Calculated properties

PBEsol run on skutterudite Ru4EuSb12 finished: calculated band gap E_g = 0.0 eV [measured: band gap = 0 eV (filled skutterudite, a metal, no gap)]
PBEsol+DMFT run on iron monostannide (P6/mmm), in the FeGe lattice finished: calculated band gap E_g = 0.0 eV
optB88-vdW run on PtNiO4 (P-3m1), -3% strain applied along the [0001] axis finished: calculated band gap E_g = 0.2 eV
B1WC run on ordered Sr0.5Ca0.5Cu2O2 (I-4m2) finished: calculated band gap E_g = 2.9 eV
LDA run on Zn4SeTe2S (Cm), +0.8% uniaxial strain along [001] finished: calculated band gap E_g = 0.6 eV
HSE06+D3 run on germyl chloride (Cmc21), under biaxial strain of +2% in the (001) plane, other dimensions fixed finished: calculated band gap E_g = 6.2 eV
PBEsol+DMFT run on NiErAs (F-43m) (remark: 4f levels left out) finished: calculated band gap E_g = 0.5 eV
HSE06 run on CaNi2Sb2 (C2/m) finished: calculated band gap E_g = 0.0 eV